InGaZnO4 in a low-density amorphous state at 4.75 g/cm³, In atom (with a share of the trapped electrons; neighbours O at 2.13 and 2.19 Å; nearest metal Zn at 3.25 Å; 3.08 Å from the defect) at an O vacancy holding one H (charge -1; as H on metal; the missing O was bonded to 2 In and 1 Ga; nearest metals Ga at 1.9 Å, In at 2.0 Å, In at 3.1 Å, Zn at 3.1 Å and In at 3.8 Å)
functional: DFT (r2SCAN)
remark: such values missed their lab check, which had only other elements; a learned potential made the glass; it may ionize in a larger cell; metals trap two of the electrons, and in HSE06 such forms are almost never as stable as charge +1
QCC C_Q for In-115: 454 MHz
electric field gradient asymmetry parameter: 0.66